Simulation summary

SevenNet-0 (machine-learned potential) run on CaLa3Se4 [Cmmm] finished: ΔEf = -1.97 eV/atom
TASK run on HfNbSnTi [P4mm, No. 99], under biaxial strain of +1.6% in the (001) plane, other dimensions fixed finished: density of states within about 0.2 eV of the Fermi energy = 0.561 states/eV per atom, Fermi-surface average of vF = 4.290 10⁵ m/s
HISS+SOC run on C8H21NO4S [P-1, No. 2] finished: calculated bandgap energy = 8.59 eV
DFT-PBEsol run on Br2ClCs2Hg2I3 [Pm, No. 6] (remark: doubtful) finished: harmonic average of the effective mass of holes over crystal directions = 1.977 mₑ
DFT (LDA) run on Co4Fe3Pt3 [P3m1, No. 156] finished: density of states within about 0.2 eV of the Fermi energy = 1.176 states/eV per atom, spin polarization near the Fermi level = -51.39 %, maximum local spin moment = 2.582 μ_B
DFT-r2SCAN run on PtSe4Ta [P2/m, No. 10] finished: density of states within about 0.2 eV of the Fermi energy = 0.512 states/eV per atom
HSE06@PBE run on HfWO5 [C2/m], +1% uniaxial strain along [001], other dimensions held finished: calculated bandgap energy = 3.78 eV
DFT-r2SCAN run on CaCoGe2Ni [I-4m2, No. 119] finished: average volume per atom = 16.3 A^3/atom